r2SCAN+rVV10 predicts that the reaction W-O + HF → W-F + H-O of one molecule with one W-O bond in amorphous phase of WO<sub>3</sub> (in the product for a single 1.76 Å bond picked because its product lies low, with 5 O on the attacked W and 2 W on the leaving O at 126° to the bond) (remark: a learned potential made the glass; its cells are open ones, with large voids; the molecule falls apart with no barrier) has a Bader charge of the attacked W of 3.08 e, a Bader charge of the leaving O of -1.32 e, a Bader charge of the molecule's F of -0.64 e and a Bader charge of the transferred H of 0.64 e.